Simulation summary

When FeAl3Si2 (001) (Pbcn) on a PbZrO3 (001) (Pbam) substrate is calculated with r2SCAN+rVV10 (remark: this method failed a lab check: work of separation), the ideal work of separation (W_sep) is 2.12 J m⁻². When amorphous Ba2Ta2O7/Si is calculated with r2SCAN with hybrid band edges (remark: a learned potential made the glass; this method failed its lab check), the conduction band offset (CBO, Ba2Ta2O7 relative to Si) is 1.312 eV and the valence band offset (VBO, barrier for holes) is 3.787 eV. When a La2SiO5 (100) (P2_1/c)/Sr2NBr (0001) (R-3m) junction is calculated with r2SCAN+rVV10 with HSE06 band edges, the valence-band edge of La2SiO5 above that of Sr2NBr is -0.33 eV and the conduction-band edge of La2SiO5 above that of Sr2NBr is 3.04 eV. We ran r2SCAN with hybrid band edges on amorphous Ca0.5Si0.5O0.91N0.39/GaN (remark: a learned potential made the glass; this method failed a lab check: barrier for electrons) and found that its conduction band offset (CBO, Ca0.5Si0.5O0.91N0.39 relative to GaN) is 2.137 eV. When a Ba2HfS4 (001) (I4/mmm)/CsHgF3 (100) (Pm-3m) junction is calculated with r2SCAN+rVV10 with HSE06 band edges, the valence-band edge of Ba2HfS4 above that of CsHgF3 is 0.66 eV and the conduction-band edge of Ba2HfS4 above that of CsHgF3 is -0.05 eV. When P63/mmc Ti(0001) on P63mc CdSe(0001)A is calculated with r2SCAN+rVV10 (remark: this method failed a lab check: work of separation), the ideal work of separation (W_sep) is 2.43 J m⁻². We ran r²SCAN on Cl in an interfacial interstitial site of the GaAs/Ge(110) heterostructure (1.46×10¹⁴/cm²) and found that its energy of an interstitial in bulk Ge relative to the main interface site is 0.39 eV, its substitutional impurity energy in the bulk of the germanium, referenced to the principal interfacial site is 0.51 eV, its site energy w.r.t. the main interface site (substitutional, 1st Ge atomic layer) is 0.04 eV and its ΔE (main interface site → interfacial interstitial site) is 0.00 eV. When Fm-3m Ba2MgWO6(110) on Pm-3m Na3OCl(110) is calculated with r2SCAN+rVV10, the ideal work of separation (W_sep) is 0.60 J m⁻², the minimum interfacial distance is 2.21 angstrom and the interfacial dipole is 0.94 eV. We ran r2SCAN+rVV10 on LaCuOS (001) (P4/nmm) on a La2Si2O7 (001) (P2_1/c) substrate and found that its ideal work of separation (W_sep) is 1.01 J m⁻², its minimum interfacial distance is 1.88 angstrom and its interfacial dipole is 0.20 eV. We ran r2SCAN+rVV10 on P63/mmc Cr2AlC(0001) on I-42m Cu2CdGeTe4(110) (remark: this method failed a lab check: work of separation) and found that its ideal work of separation (W_sep) is 2.85 J m⁻². When amorphous La0.9Tm0.1O1.5/4H-SiC is calculated with r²SCAN (remark: a learned potential made the glass), the volumetric mass density of the gate dielectric is 6.161 g/cm³ and the ε∞ of the gate dielectric is 4.082. When the W5Si3/Si (111) metal-semiconductor junction, with Sc segregation is calculated with r²SCAN, the energy per unit interface area is 0.87 J m⁻².